Calculated properties

* Ge1 H6 Zn1 [R-3]: SevenNet-l3i5 (machine-learned potential) shear modulus (Hill average) 13.77 GPa, Young's modulus (Hill average) 34.92 GPa, elastic constant C11 41.47 GPa, elastic constant C12 10.80 GPa, elastic constant C13 18.83 GPa, elastic constant C33 50.02 GPa
* B1 Cu1 Ti1 [P-3m1]: MACE-MPA-0 (machine-learned potential) shear modulus (Hill average) 67.81 GPa, Young's modulus (Hill average) 175.6 GPa, elastic constant C11 265.5 GPa, elastic constant C12 75.16 GPa, elastic constant C13 95.73 GPa, elastic constant C33 218.4 GPa
* Au4 Hf2 Pd3 [C2/m]: PET-MAD-S 1.6 (machine-learned potential) shear modulus (Hill average) 50.71 GPa, Young's modulus (Hill average) 137.5 GPa, Poisson's ratio (Hill average) 0.356, longitudinal speed of sound in a polycrystal 3.760 km/s, transverse speed of sound in a polycrystal 1.779 km/s, elastic Debye temperature 232.4 K
* Sc3GaAl3N7 [R3m]: PET-MAD-S 1.6 (machine-learned potential) shear modulus (Hill average) 156.9 GPa, Young's modulus (Hill average) 382.0 GPa, elastic constant C11 474.2 GPa, elastic constant C12 127.0 GPa, elastic constant C13 76.90 GPa, elastic constant C33 516.4 GPa